Relaxed structures from a DFT study of C on Sb's site at the Sb core of the 30° Shockley partial in AlSb (F-43m)

They can include metastable forms and reference structures, such as a clean host or a free molecule. Learned potentials proposed many of the starting structures, and made any amorphous part.

The defect in the dipole's cell (Al288CSb287, charge -2, net moment 1 μB), relaxed in r2SCAN:
576
Lattice="23.3494 -21.4254 1.0394 22.1577 21.4254 -0.9375 0 0 17.4789" pbc="T T T"
Sb 13.612 10.242 -0.402
Al 16.154 11.127 -0.264
Al 31.354 11.254 -0.328
Sb 18.712 6.649 -0.214
Sb 26.329 6.692 -0.179
Al 21.243 7.545 -0.177
Al 28.845 7.605 -0.238
Sb 21.226 10.224 -0.19
Sb 28.842 10.286 -0.241
Al 23.754 11.117 -0.184
Sb 16.185 13.812 -0.235
Al 18.727 14.698 -0.155
Al 26.283 14.684 -0.175
Al 26.388 4.015 -0.12
Sb 23.76 13.792 -0.144
Sb 18.799 17.376 -0.062
Sb 26.33 17.355 -0.09
Al 16.474 0.35 0.037
Al 23.999 0.437 0.035
Al 21.344 18.279 -0.034
Sb 14.034 -0.682 0.112
Al 13.557 -3.437 0.349
Al 29.261 -3.116 0.251
Sb 31.911 -7.561 0.421
Sb 34.465 -3.905 0.416
Al 34.445 -6.612 0.523
Al 11.69 -6.204 0.505
C 11.684 -4.197 0.492
Sb 9.262 -7.502 0.643
Al 6.698 -3.201 0.781
Al 37.029 -3.059 0.91
Sb 6.71 -0.502 0.971
Al 4.272 0.467 1.057
Sb 44.881 -0.463 1.174
Al 42.389 0.451 1.237
Sb 4.623 3.129 1.323
Sb 37.193 -0.397 1.367
Al 7.207 3.965 1.404
Sb 7.247 6.659 1.5
Al 37.575 4.098 1.617
Sb 37.613 6.762 1.656
Al 9.794 7.536 1.697
Sb 12.437 3.044 1.818
Sb 35.069 3.269 1.809
Al 32.587 7.649 1.801
Sb 32.57 10.308 1.828
Al 12.345 11.168 1.759
Al 14.958 3.98 1.947
Sb 14.909 6.665 1.863
Sb 30.097 6.695 1.936
Sb 17.431 10.239 1.933
Al 27.547 11.131 1.948
Sb 10.485 -0.799 1.989
Al 30.156 4.018 2.001
Sb 22.526 6.669 2.014
Al 17.442 7.558 1.956
Al 25.048 7.562 2.004
Sb 25.025 10.235 1.994
Al 19.965 11.126 1.992
Sb 19.984 13.805 2.032
Sb 27.546 13.796 1.986
Al 10.723 -3.51 2.143
Sb 32.738 -0.447 2.119
Sb 20.066 3.103 2.062
Sb 27.651 3.114 2.068
Al 22.587 3.995 2.076
Al 22.515 14.696 2.051
Sb 22.578 17.372 2.144
Al 25.111 18.273 2.117
Sb 25.296 -0.458 2.218
Al 12.824 0.403 2.201
Al 20.224 0.432 2.227
Al 27.806 0.44 2.179
Al 17.763 -3.139 2.348
Sb 17.724 -0.466 2.264
Sb 20.398 -18.294 2.397
Al 22.922 -17.391 2.361
Sb 22.991 -14.714 2.443
Al 22.979 -6.689 2.447
Sb 15.242 -4.044 2.408
Sb 22.909 -4.015 2.373
Al 25.433 -3.13 2.379
Al 17.969 -13.794 2.506
Al 25.522 -13.827 2.456
Sb 17.971 -11.126 2.533
Sb 25.545 -11.148 2.484
Al 28.08 -10.266 2.534
Al 20.488 -10.245 2.485
Sb 20.461 -7.573 2.464
Sb 28.07 -7.585 2.501
Sb 30.56 -4.009 2.479
Al 33.088 -3.072 2.531
Al 12.907 -10.18 2.62
Sb 12.862 -7.505 2.591
Al 15.393 -6.698 2.553
Al 30.603 -6.688 2.581
Al 35.052 0.729 2.617
Sb 33.166 -11.187 2.687
Sb 35.717 -7.556 2.74
Al 7.902 -6.73 2.813
Sb 8.09 -4.085 2.834
Al 38.268 -6.699 2.98
Al 8.217 0.359 3.03
Sb 38.329 -4.018 3.071
Al 40.896 -3.14 3.173
Sb 3.067 -0.468 3.236
Al 0.584 0.455 3.301
Sb 41.145 -0.468 3.406
Al 38.649 0.41 3.507
Sb 8.53 3.019 3.565
Sb 38.798 3.114 3.751
Al 36.351 7.672 3.845
Al 11.092 3.894 3.94
Sb 11.078 6.605 3.909
Al 33.866 4.198 4.003
Sb 33.825 6.838 3.993
Al 13.611 7.544 4.024
Sb 13.615 10.244 3.968
Al 31.313 11.166 4.036
Al 28.832 7.578 4.127
Sb 28.803 10.247 4.126
Al 16.154 11.135 4.107
Sb 16.179 13.822 4.14
Sb 16.259 3.106 4.173
Sb 31.423 3.118 4.173
Al 18.786 3.997 4.23
Al 26.378 4 4.246
Sb 18.727 6.675 4.156
Sb 26.318 6.674 4.187
Al 21.256 7.562 4.192
Sb 21.24 10.24 4.177
Al 23.768 11.132 4.182
Sb 23.786 13.809 4.221
Al 18.722 14.702 4.221
Al 26.314 14.705 4.184
Sb 26.423 17.38 4.242
Al 31.516 0.42 4.327
Sb 23.866 3.106 4.271
Sb 18.786 17.38 4.322
Al 21.33 18.28 4.344
Sb 21.515 -0.457 4.411
Sb 29.016 -0.457 4.409
Al 16.426 0.435 4.421
Al 24.02 0.433 4.392
Sb 24.169 -18.291 4.539
Sb 19.075 -4.014 4.546
Al 21.6 -3.131 4.532
Sb 13.932 -0.492 4.49
Al 19.145 -17.393 4.599
Al 26.715 -17.398 4.555
Sb 26.784 -14.718 4.642
Al 21.73 -13.821 4.637
Sb 24.252 -7.58 4.642
Al 19.186 -6.683 4.646
Sb 26.719 -4.023 4.587
Al 14.091 -3.174 4.65
Al 29.246 -3.121 4.628
Sb 19.21 -14.714 4.674
Al 29.331 -13.844 4.712
Sb 29.362 -11.155 4.73
Sb 21.746 -11.143 4.667
Al 24.272 -10.256 4.665
Al 16.706 -10.24 4.726
Sb 16.682 -7.578 4.717
Al 26.782 -6.698 4.67
Sb 11.591 -4.032 4.708
Sb 14.18 -11.088 4.79
Al 31.902 -10.259 4.848
Sb 31.916 -7.56 4.79
Al 11.665 -6.694 4.844
Sb 34.483 -3.904 4.782
Al 34.451 -6.612 4.89
Sb 9.149 -7.601 4.997
Al 6.827 -3.173 5.07
Al 35.111 0.729 5.233
Al 37.07 -3.093 5.262
Sb 6.956 -0.486 5.255
Al 4.443 0.438 5.367
Sb 44.824 -0.462 5.569
Al 42.327 0.452 5.644
Sb 37.424 -0.463 5.719
Sb 4.652 3.114 5.679
Al 7.225 3.961 5.745
Al 37.597 4.11 5.949
Sb 7.258 6.656 5.851
Sb 37.613 6.776 6.011
Sb 35.111 3.248 6.131
Al 9.803 7.533 6.062
Al 12.346 11.17 6.129
Sb 12.42 3.051 6.199
Sb 14.907 6.668 6.238
Al 32.577 7.647 6.207
Sb 32.565 10.301 6.214
Al 14.95 3.982 6.326
Al 30.143 4.015 6.34
Sb 30.086 6.69 6.307
Al 17.443 7.562 6.326
Sb 17.435 10.243 6.301
Al 27.539 11.122 6.322
Sb 20.077 3.113 6.434
Sb 27.639 3.11 6.438
Al 22.595 3.998 6.448
Sb 22.529 6.673 6.384
Al 25.05 7.56 6.372
Sb 25.02 10.233 6.365
Al 19.971 11.129 6.359
Sb 19.997 13.808 6.397
Sb 27.537 13.789 6.361
Al 22.53 14.702 6.414
Sb 32.955 -0.386 6.471
Sb 22.616 17.378 6.494
Al 25.159 18.281 6.455
Sb 17.746 -0.455 6.598
Sb 25.259 -0.463 6.607
Al 20.241 0.441 6.578
Al 27.759 0.436 6.579
Al 22.913 -17.392 6.735
Sb 22.889 -4.015 6.736
Al 25.416 -3.135 6.747
Al 12.665 0.407 6.669
Sb 20.385 -18.292 6.771
Sb 22.986 -14.713 6.815
Al 25.518 -13.821 6.826
Sb 20.455 -7.568 6.836
Al 22.974 -6.688 6.819
Sb 15.356 -4.03 6.845
Sb 30.582 -3.988 6.844
Al 17.85 -3.128 6.753
Al 17.972 -13.792 6.873
Sb 17.967 -11.125 6.904
Sb 25.546 -11.141 6.854
Al 28.083 -10.259 6.903
Al 20.483 -10.24 6.854
Sb 28.079 -7.576 6.869
Al 15.416 -6.698 6.906
Al 30.615 -6.673 6.948
Al 33.117 -3.037 6.888
Al 12.931 -10.26 7.012
Sb 12.914 -7.606 7.013
Al 10.414 -3.248 7.05
Sb 33.17 -11.189 7.056
Sb 35.715 -7.554 7.113
Al 7.895 -6.75 7.21
Sb 7.909 -4.095 7.294
Al 38.263 -6.694 7.362
Sb 38.315 -4.01 7.47
Sb 3.142 -0.458 7.538
Al 8.08 0.438 7.543
Al 40.88 -3.128 7.558
Sb 10.441 -0.666 7.567
Al 0.645 0.451 7.623
Sb 41.053 -0.448 7.825
Al 38.548 0.494 7.965
Sb 8.482 3.083 7.96
Sb 38.776 3.174 8.134
Al 36.358 7.635 8.229
Al 11.071 3.897 8.319
Al 33.862 4.069 8.348
Sb 11.073 6.608 8.284
Sb 13.617 10.248 8.339
Sb 33.849 6.739 8.354
Al 13.606 7.549 8.396
Al 31.3 11.161 8.411
Sb 16.269 3.106 8.543
Sb 31.386 3.139 8.533
Sb 18.73 6.682 8.527
Al 28.825 7.565 8.502
Sb 21.237 10.241 8.549
Sb 28.796 10.235 8.499
Al 16.159 11.133 8.476
Sb 16.192 13.817 8.505
Al 31.598 0.475 8.615
Sb 23.866 3.106 8.647
Al 18.788 4.006 8.599
Al 26.379 3.999 8.62
Sb 26.31 6.672 8.561
Al 21.258 7.565 8.563
Al 23.764 11.13 8.555
Sb 23.777 13.806 8.594
Al 18.735 14.703 8.584
Al 26.302 14.7 8.561
Sb 26.355 17.375 8.644
Sb 29.089 -0.45 8.743
Sb 18.821 17.381 8.677
Al 21.374 18.28 8.705
Sb 14.051 -0.471 8.838
Sb 21.481 -0.454 8.797
Al 16.518 0.438 8.787
Al 23.989 0.432 8.778
Sb 24.184 -18.294 8.897
Al 26.728 -17.401 8.908
Al 21.624 -3.127 8.922
Al 19.144 -17.386 8.977
Sb 19.206 -14.707 9.048
Sb 26.791 -14.72 9.001
Al 21.728 -13.817 9.008
Sb 21.745 -11.139 9.036
Al 24.272 -10.253 9.035
Sb 24.255 -7.576 9.011
Al 19.184 -6.684 9.024
Al 26.785 -6.694 9.038
Sb 19.112 -4.011 8.957
Sb 26.718 -4.016 8.953
Al 14.099 -3.149 9.037
Al 29.251 -3.118 8.99
Al 29.338 -13.852 9.07
Sb 29.364 -11.161 9.095
Al 16.701 -10.244 9.101
Sb 16.673 -7.575 9.092
Sb 14.184 -11.125 9.198
Al 31.902 -10.262 9.215
Sb 31.912 -7.562 9.16
Al 11.684 -6.796 9.244
Sb 11.656 -4.168 9.241
Sb 34.465 -3.905 9.155
Al 34.445 -6.612 9.262
Sb 9.145 -7.615 9.384
Al 6.71 -3.127 9.515
Al 37.03 -3.058 9.649
Sb 6.779 -0.442 9.712
Al 4.314 0.46 9.782
Sb 44.904 -0.462 9.909
Al 42.405 0.449 9.974
Sb 37.192 -0.395 10.106
Sb 4.622 3.129 10.059
Al 7.195 3.989 10.136
Sb 7.246 6.676 10.235
Al 37.572 4.108 10.362
Sb 37.605 6.774 10.411
Al 9.798 7.535 10.436
Al 32.584 7.635 10.545
Al 12.347 11.169 10.499
Sb 12.431 3.048 10.568
Sb 35.068 3.272 10.55
Sb 14.909 6.672 10.606
Sb 32.567 10.292 10.573
Al 14.951 3.987 10.691
Al 30.153 4.01 10.743
Sb 30.092 6.685 10.679
Al 17.443 7.564 10.698
Al 25.046 7.559 10.747
Sb 17.434 10.245 10.675
Sb 25.018 10.232 10.737
Al 19.969 11.132 10.733
Al 27.537 11.122 10.694
Sb 27.537 13.79 10.732
Sb 20.068 3.11 10.806
Sb 27.648 3.108 10.809
Al 22.588 3.996 10.82
Sb 22.525 6.671 10.756
Sb 19.992 13.811 10.772
Al 22.526 14.702 10.791
Sb 10.374 -0.674 10.899
Sb 32.738 -0.446 10.858
Al 27.803 0.435 10.92
Sb 22.61 17.378 10.89
Al 25.153 18.278 10.876
Sb 17.713 -0.454 11.023
Sb 25.292 -0.461 10.959
Al 12.751 0.402 11.004
Al 20.216 0.439 10.978
Sb 20.403 -18.294 11.134
Al 22.928 -17.394 11.097
Sb 22.897 -4.014 11.126
Al 17.842 -3.128 11.146
Al 25.424 -3.133 11.124
Sb 22.993 -14.716 11.18
Al 17.966 -13.793 11.249
Al 25.525 -13.829 11.191
Sb 25.546 -11.149 11.22
Al 20.483 -10.242 11.227
Sb 20.459 -7.569 11.208
Sb 28.07 -7.587 11.238
Al 22.978 -6.688 11.189
Sb 15.343 -4.022 11.239
Sb 30.557 -4.01 11.216
Sb 17.966 -11.125 11.279
Al 28.082 -10.269 11.269
Al 15.409 -6.692 11.287
Al 30.602 -6.689 11.319
Al 33.086 -3.072 11.269
Sb 33.17 -11.187 11.427
Al 12.931 -10.257 11.415
Sb 12.91 -7.602 11.448
Al 35.052 0.73 11.357
Sb 35.719 -7.555 11.479
Al 10.424 -3.238 11.482
Al 7.895 -6.749 11.596
Al 38.27 -6.698 11.719
Sb 7.916 -4.093 11.663
Sb 38.335 -4.016 11.808
Al 40.904 -3.14 11.908
Al 8.195 0.424 11.877
Sb 3.102 -0.46 11.976
Al 0.608 0.45 12.039
Sb 41.151 -0.468 12.14
Al 38.654 0.41 12.243
Sb 8.491 3.078 12.323
Sb 38.801 3.113 12.488
Al 36.352 7.673 12.618
Al 11.07 3.889 12.684
Al 33.866 4.198 12.747
Sb 11.075 6.602 12.655
Sb 33.825 6.838 12.74
Sb 13.614 10.243 12.71
Al 13.606 7.542 12.768
Al 16.153 11.134 12.848
Al 31.313 11.162 12.78
Sb 16.245 3.094 12.915
Sb 31.424 3.118 12.916
Sb 18.721 6.669 12.898
Sb 26.317 6.673 12.929
Al 21.251 7.558 12.935
Al 28.832 7.576 12.869
Sb 21.237 10.236 12.92
Sb 28.802 10.245 12.868
Al 23.765 11.13 12.928
Sb 16.179 13.821 12.879
Al 26.311 14.703 12.937
Sb 23.866 3.104 13.014
Al 18.774 3.99 12.972
Al 26.377 3.998 12.988
Sb 23.783 13.807 12.966
Al 18.722 14.701 12.959
Sb 26.421 17.378 13.041
Sb 29.017 -0.457 13.149
Al 24.021 0.432 13.134
Al 31.517 0.42 13.067
Sb 18.788 17.379 13.059
Al 21.333 18.279 13.079
Sb 21.516 -0.46 13.154
Al 16.39 0.422 13.187
Sb 24.173 -18.294 13.277
Al 19.148 -17.394 13.337
Al 26.715 -17.396 13.292
Sb 26.721 -4.025 13.327
Al 21.603 -3.132 13.303
Sb 13.881 -0.498 13.291
Sb 19.212 -14.715 13.413
Sb 26.786 -14.716 13.381
Al 21.732 -13.822 13.374
Sb 21.748 -11.144 13.405
Al 24.273 -10.258 13.403
Sb 24.254 -7.581 13.382
Al 19.188 -6.684 13.395
Al 26.783 -6.701 13.41
Sb 19.08 -4.015 13.357
Al 14.07 -3.179 13.446
Al 29.247 -3.121 13.367
Al 29.331 -13.841 13.453
Sb 29.362 -11.152 13.47
Al 16.704 -10.234 13.474
Sb 16.68 -7.571 13.462
Sb 31.916 -7.559 13.528
Sb 34.484 -3.904 13.518
Sb 14.181 -11.087 13.606
Al 31.902 -10.258 13.586
Al 11.658 -6.682 13.649
Al 34.452 -6.612 13.628
Sb 9.147 -7.606 13.767
Sb 11.577 -4.018 13.789
Al 6.819 -3.168 13.935
Al 37.071 -3.093 13.996
Al 35.111 0.728 13.972
Sb 6.921 -0.482 14.056
Al 4.42 0.444 14.15
Sb 44.829 -0.461 14.302
Al 42.331 0.45 14.379
Sb 4.64 3.121 14.427
Sb 37.426 -0.465 14.454
Al 7.207 3.981 14.505
Sb 7.251 6.67 14.606
Al 37.602 4.1 14.692
Sb 37.622 6.762 14.763
Al 9.798 7.537 14.802
Sb 35.113 3.245 14.872
Al 12.344 11.171 14.868
Sb 12.387 3.004 14.952
Sb 14.892 6.641 14.98
Sb 30.092 6.701 15.05
Al 32.581 7.66 14.952
Sb 17.426 10.228 15.042
Sb 32.57 10.317 14.962
Al 14.923 3.946 15.068
Al 30.146 4.024 15.082
Sb 22.526 6.667 15.124
Al 17.428 7.543 15.068
Al 25.048 7.558 15.114
Sb 25.021 10.229 15.108
Al 19.961 11.119 15.101
Al 27.542 11.121 15.068
Sb 19.986 13.798 15.137
Sb 27.533 13.784 15.109
Sb 32.957 -0.387 15.211
Sb 20.068 3.101 15.173
Sb 27.643 3.114 15.178
Al 22.588 3.992 15.189
Al 22.518 14.695 15.156
Sb 22.589 17.371 15.243
Al 25.123 18.276 15.219
Sb 17.742 -0.477 15.336
Sb 25.267 -0.462 15.345
Al 20.237 0.429 15.319
Al 27.765 0.44 15.319
Sb 20.387 -18.294 15.51
Al 22.915 -17.393 15.472
Sb 22.906 -4.018 15.489
Al 17.761 -3.147 15.543
Al 25.428 -3.133 15.491
Al 12.645 0.365 15.538
Sb 22.989 -14.714 15.552
Al 17.976 -13.791 15.612
Al 25.52 -13.822 15.565
Sb 17.972 -11.124 15.646
Sb 25.548 -11.143 15.592
Al 28.084 -10.26 15.644
Al 20.489 -10.244 15.595
Sb 20.459 -7.573 15.58
Sb 28.081 -7.577 15.609
Al 15.392 -6.685 15.639
Al 22.978 -6.692 15.561
Sb 30.585 -3.987 15.582
Al 33.12 -3.038 15.627
Al 30.616 -6.673 15.687
Sb 15.233 -4.03 15.694
Sb 33.168 -11.186 15.796
Al 12.909 -10.173 15.806
Sb 35.713 -7.554 15.852
Sb 12.87 -7.498 15.863
Al 7.888 -6.754 15.989
Al 38.262 -6.695 16.1
Sb 8.026 -4.108 16.109
Sb 38.311 -4.011 16.206
Al 40.875 -3.13 16.292
Sb 3.106 -0.462 16.298
Al 8.035 0.399 16.338
Al 10.661 -3.506 16.388
Al 0.619 0.454 16.372
Sb 10.394 -0.791 16.556
Sb 41.054 -0.451 16.559
Al 38.549 0.486 16.701
Sb 8.48 3.053 16.7
Sb 38.781 3.162 16.874
Sb 11.065 6.607 17.025
Al 36.358 7.64 16.966
Al 11.062 3.898 17.061
Al 33.864 4.071 17.087
Sb 33.851 6.742 17.094
Al 13.602 7.542 17.135
Sb 16.232 3.037 17.28
Sb 31.389 3.142 17.273
Al 18.757 3.964 17.336
Al 31.601 0.478 17.354
Sb 23.874 3.112 17.384
Sb 21.493 -0.455 17.53
Sb 29.093 -0.448 17.483
Sb 24.177 -18.292 17.642
Al 19.145 -17.387 17.715
Al 26.72 -17.398 17.655
Sb 26.787 -14.718 17.746
Al 21.731 -13.819 17.747
Sb 19.107 -4.021 17.692
Sb 26.73 -4.016 17.694
Al 21.619 -3.128 17.659
Sb 19.21 -14.709 17.786
Al 29.334 -13.849 17.823
Sb 29.362 -11.158 17.841
Sb 21.751 -11.142 17.776
Al 24.276 -10.255 17.775
Al 16.704 -10.235 17.839
Sb 16.663 -7.571 17.827
Sb 24.26 -7.578 17.751
Al 19.175 -6.693 17.762
Al 26.789 -6.693 17.778
Sb 14.188 -11.118 17.935
Al 31.9 -10.26 17.956
